crystal  symmetry  case  functional  result
InGaP2  P3m1  -  PET-OMat-S (machine-learned potential)  lowest Γ-point phonon frequency excluding acoustic modes (imaginary reported as negative) 59.67 cm^-1
Ag2I3  R-3c  -  DFT (PBEsol)  lowest Γ-point phonon frequency excluding acoustic modes (imaginary reported as negative) 28.29 cm^-1
CdCuAl4O8  F-43m  -  SevenNet-l3i5 (machine-learned potential)  lowest Γ-point phonon frequency excluding acoustic modes (imaginary reported as negative) 136.5 cm^-1
ScAlN2  P3m1  fixed GaAlN2 cell  r2SCAN meta-GGA  lowest Γ-point phonon frequency excluding acoustic modes (imaginary reported as negative) 185.8 cm^-1; mean high-frequency relative permittivity 5.386; long-wavelength index of refraction (isotropic average) 2.321; double refraction (ne − no) -0.041
ScIn2GaN4  Cm  fixed AlIn2GaN4 cell  DFT (PBE)  lowest Γ-point phonon frequency excluding acoustic modes (imaginary reported as negative) 81.87 cm^-1
SC16 GaAs  -  -  PET-OMAD-S (machine-learned potential)  lowest Γ-point phonon frequency excluding acoustic modes (imaginary reported as negative) 67.45 cm^-1
TiO2-II  Pbcn  -1.5% uniaxial strain along [001], other dimensions held  DFT (PBEsol)  lowest Γ-point phonon frequency excluding acoustic modes (imaginary reported as negative) 153.3 cm^-1
AlSn  P-6m2  -4.5% uniaxial strain along [0001]  DFT-LDA  lowest Γ-point phonon frequency excluding acoustic modes (imaginary reported as negative) 125.2 cm^-1
ReSSe  P-6m2  -  PBE+D3(BJ)  lowest Γ-point phonon frequency excluding acoustic modes (imaginary reported as negative) 29.19 cm^-1
Ga2SbBi  R3m  -  MACE-MPA-0 (machine-learned potential)  lowest Γ-point phonon frequency excluding acoustic modes (imaginary reported as negative) 42.30 cm^-1
CrSi2  P6422  -  DFT-LDA  lowest Γ-point phonon frequency excluding acoustic modes (imaginary reported as negative) 208.9 cm^-1
Cu6Hg3As4S12  R3  +1.5% uniaxial strain along [0001]  MACE-MPA-0+D3(BJ) (machine-learned potential)  lowest Γ-point phonon frequency excluding acoustic modes (imaginary reported as negative) 35.31 cm^-1